Calculated properties

r2SCAN gives Ca<sub>3</sub>N<sub>2</sub>OZn (No. 123) an average electron effective mass of 1.03 m0. r2SCAN gives In<sub>4</sub>P<sub>3</sub>Sb (No. 25) a maximum phonon frequency at Γ (simulation cell) of 321.5 cm-1. PBEsol gives MoZn8 (I4/mmm) a V/N of 14 Å3/atom. r2SCAN predicts that bismuth antimonate (BiSbO<sub>4</sub>) (No. 88) has a wavenumber of the lowest-lying optical phonon at the Brillouin zone centre (negative if imaginary) of 65.22 cm-1.